DFT results

crystal	space group	system	functional	result
ThSc3Sb4	Cmmm	-	r²SCAN+rVV10	E_form -1.1 eV per atom
orthorhombic GdTa3O9	Pnma	-	r2SCAN	volume per atom 12 Å^3/atom
Mg3Cd8BeTe12	P1	-	HSEsol	E_form -0.6 eV per atom
orthorhombic Rb3AsS4	Pnma	-	r2SCAN	E_form -1.1 eV per atom
cubic Hf3Ge	Pm-3m	-	r2SCAN	crystal elongation from the Wulff construction 1; ECS flatness 1; largest {hkl} Wulff area fraction 48 %; weighted surface energy of the Wulff shape 1.719 J m-2; formation energy ΔEf for a 5 nm crystallite -0.007 eV per atom; degree of sphericity of the equilibrium crystal habit 0.95
(100) tetragonal InSb2Se surface	P4/mmm	-	r²SCAN+rVV10	specific surface energy 0.5 J m-2
monoclinic Na3TlAg2O6	C2/m	H_i	the study of a defect (r²SCAN+rVV10, against HSE06's band edges, with one trapped carrier's self-interaction removed)	mid-gap defect formation energy in the most favourable chemical-potential limit 0.35 eV
LaGe	Pnma	-	r²SCAN+rVV10	theoretical density 6.59 g/cm³; decomposition energy (negative if stable) 14 meV atom⁻¹; total density of states (TDOS) at EF 0.73 per eV per atom
RuTe2	Pa-3	-	r2SCAN	high-frequency dielectric constant ε∞ (r2SCAN) 17.77
tetragonal Ti2ZnIn	P4/mmm	-	PBEsol	compression modulus 115 GPa
NbNi4As2	P42/mnm	-	r2SCAN	compression modulus 202 GPa
tephroite (Mn2SiO4)	-	-	HSE06	net magnetization 0.0 μB per atom